DFT results

| formula | space group | system | theory | remark | result |
|---|---|---|---|---|---|
| wurtzite aluminum nitride | P6₃mc | Au-for-Al substitution | DD-RSH-CAM | - | minimum Au–N interatomic distance in charge state -1 2.16 Å; off-center displacement of Au (charge state -1) 0.06 Å; minimum Au–N interatomic distance in charge state -2 2.21 Å; off-center displacement of Au (charge state -2) 0.18 Å |
| the reaction Al(acac)(CH3)* → Al(acac)* + CH3* on Al-terminated RuAl(100) | - | acac: acetylacetonate | rev-vdW-DF2 | - | length of the breaking Al-C bond in the transition state 3.85 Å; ν_imag of the transition state (magnitude, slab frozen) 236 cm-1; q_Bader(ads) at the TS -2.21 e; ΔE_ZPE‡ for the forward reaction -0.06 eV |
| adsorbed CCHCCHC on Rh(111) | - | - | rev-vdW-DF2 | - | shortest C–Rh bond length between adsorbate and surface 1.94 Å; max. C-C bond length (adsorbate) 1.47 Å; internal C-H bond length of the adsorbate 1.10 Å |
| iridium oxide (IrO₂) | P4₂/mnm | rutile-type structure, in tension along [100], other stresses relaxed | r2SCAN meta-GGA | run without spin, though a magnetic state lies lower at the highest stress | true stress in tension at 15% strain 24.7 GPa; true stress in tension at 17.5% strain 30.4 GPa; true stress in tension at 20% strain 36.5 GPa; true stress in tension at 22.5% strain 42.1 GPa; true stress in tension at 25% strain 47.4 GPa; true stress in tension at 27.5% strain 51.3 GPa |
| Mo monomer on Cu(111) with a quarter of the first-layer atoms replaced by Ga | - | - | transition-state theory on r2SCAN+rVV10 | not checked against measurements; the added element's arrangement is assumed | hopping rate per path in the easiest direction at 25 °C 1.6e+10 s⁻¹; hopping rate per path in the easiest direction at 100 °C 3.6e+10 s⁻¹ |
| gas-phase ion-pair formation e⁻ + thd → (CH3)3CCCHC(O)C(CH3)3⁺ + O⁻ + e⁻ | - | parent molecule: the neutral radical of the 2,2,6,6-tetramethyl-3,5-heptanedionato ligand | PBE0-D3(BJ)//ωB97X-D3(BJ) | not checked against measurements | reaction threshold energy from thermochemistry at 0 K 10.85 eV |
| bare Ru(0001) versus amorphous SiO2 with 4.1 OH per nm² | - | initial uptake of RuO4 after the inhibitor iodoethane (100 Pa; a full layer wherever it stays), precursor at 10 Pa | transition-state theory on optB88-vdW//r2SCAN+rVV10 (no better than guessing on published processes) | r2SCAN+rVV10 missed its lab check on sticking probabilities; first steps on ideal surfaces, not a film's selectivity; one patch of a glass that a learned potential made; the limits are for a further step that takes 1 s or no time; the slab has a lower form; this approach missed its lab check on selectivity; uptake on Ru(0001) may be too high | lower limit of log10 of the uptake-rate ratio Ru(0001)/SiO₂ at 150 °C 10.1; lower limit of log10 of the uptake-rate ratio Ru(0001)/SiO₂ at 250 °C 9.0; lower limit of log10 of the uptake-rate ratio Ru(0001)/SiO₂ at 350 °C 8.2; maximum log10 ratio of uptake rates, Ru(0001) over SiO₂, at 150 °C (upper bound) 22.2; maximum log10 ratio of uptake rates, Ru(0001) over SiO₂, at 250 °C (upper bound) 21.1; maximum log10 ratio of uptake rates, Ru(0001) over SiO₂, at 350 °C (upper bound) 20.3 |
| OH-terminated SiO₂(101) (α-cristobalite, single silanols, 4.9 OH nm⁻²) | - | etch step (*O)SiF3 + PF5(g) → *OPF4 + SiF4(g) (PF5 breaking the last Si-O back bond; once the site has reacted with 2 HF), 1.63 nm² surface cell | HSE06-D3(BJ)//r2SCAN+rVV10 | not checked against measurements | energy change on adsorption of the intact reactant (negative if bound) -0.33 eV; E_rxn (non-interacting products minus non-interacting reactants) -0.14 eV; E(adsorbed products) − E(separated reactants) -0.38 eV; desorption energy of the gas-phase product 0.24 eV |
| HZO (HfZrO₄) | Cmmm | Y-for-Hf substitution, growth conditions chosen to minimise the dopant's formation energy, chemical potentials of -8.3 eV (Y) and -9.21 eV (Hf) referenced to the elements | r2SCAN with HSE06 band edges | the host itself is unstable; the chemical potentials are unsure; not checked against measurements | formation energy at the VBM for charge state +1 2.29 eV; formation energy at the VBM for charge state -1 2.60 eV; defect formation energy at mid-gap -0.05 eV |
| a-In–Ga–Zn–O with cation ratio In:Ga:Zn = 1:1:2 | - | O atom (bonded to 1 In, 1 Ga and 1 Zn; 2.95 Å from the defect) at interstitial H (charge -1; as a hydroxyl; nearest metals Ga at 2.4 Å, In at 2.7 Å, In at 2.8 Å, Zn at 3.0 Å and In at 3.0 Å) | HSE06 on r2SCAN geometries | such values missed their lab check; a learned potential made the glass; it may ionize in a larger cell; metals trap two of the electrons, and in HSE06 such forms are almost never as stable as charge +1; includes a lasting rearrangement of the glass | C_Q (e²qQ/h) of ¹⁷O 5.27 MHz |
| amorphous InGaZnO4 (cooled at 270 K/ps) | - | Ga atom (bonded to 4 O; 3.94 Å from the defect) at interstitial H (charge -1; as H on metal; nearest metals In at 1.8 Å, Zn at 2.0 Å, Zn at 2.5 Å, Ga at 3.2 Å and Zn at 3.2 Å) | LAK on r2SCAN geometries | such values missed their lab check; a learned potential made the glass; usually not the lowest form at this charge; includes a lasting rearrangement of the glass | ⁷¹Ga quadrupole coupling constant (C_Q) 18.5 MHz |
| porous organosilicate glass (SiCOH) with two methyl groups to three Si (modelled as Si27C18O45H54) | - | reaction Si-O + H2 → Si-H + H-O of one molecule with one Si-O bond, at one 1.62 Å bond picked for a low transition state, with the attacked Si bonded to 3 O and 1 C, and the leaving O to 2 Si at an angle of 136° to the bond, with the molecule beside it, before it reacts | r2SCAN+rVV10 | the glass is a bond-switching model | Si–O distance (attacked atom to leaving atom) 1.63 Å; Si(attacked)–H(attacking, from the molecule) distance 7.43 Å; distance d(H–H) between the molecule's attacking atom and the atom being transferred 0.75 Å; d(O_leaving–H_transferred) 6.10 Å |
| the aqueous cleavage of the Si-N bond of SiH2(NH2)-NHSiH3 (a cluster model of hydrogen-rich nitride or polysilazane) by HF with H3O⁺ | - | 3 further explicit waters, etchant at 1 mol/L, its parts already together, associative path | ωB97M-V/SMD//B3LYP-D4 | this method missed its lab check; probably overstates the barrier, as another protonated group would leave first; ωB97M-V's Si-N barriers are far below those from measured etch rates | Gibbs energy of activation at 25 °C taken as the largest increase from the reactants or any preceding minimum 20.9 kJ/mol; log10(k_Eyring/s⁻¹) per bond at 25 °C with 1 mol/L pre-associated etchant 9.1 |
| cyclo[C(CH2CH3)CH2CH2CHCHCH] adsorbed on Ru(10-15) | - | - | RPBE//rev-vdW-DF2 | the same calculation in rev-vdW-DF2 missed its lab check | adsorption energy E_ads (negative = bound) -1.40 eV; formation energy referenced to gas-phase CH₄ and H₂ 7.30 eV |
| InGaZnO₄ (space group R3m) doped with 1.4×10²¹ cm⁻³ Sb on 11.1% of the Zn sites | - | layered Ga/Zn ordering, periodically repeated neutral impurities, r2SCAN lattice of the pure host crystal, spin-orbit coupling not included | LAK on r2SCAN geometries | not checked against measurements | relative band velocity at E_F (doped/undoped, with the dopant-array band-folding correction) 0.90; Bloch spectral weight of the unfolded band at the Fermi level E_F 81 %; projection of the band onto Sb atoms at the Fermi surface 3.9 %; contribution of the replaced host atom to the band at the Fermi surface before doping 0.9 % |
| monoclinic hafnium oxide | P2₁/c | B at an interstitial site, spin state with total moment 0 μB for defect charge -1 and 1 μB for defect charge -2 | HISS + one-dimensional multiphonon theory with HSE06 coupling | one charge is never the lowest (negative U); such values missed their lab check badly, and real capture can be far faster | σ_n(T = 300 K) for direct multiphonon capture of an electron at a defect of charge -1 2.6e-18 cm² |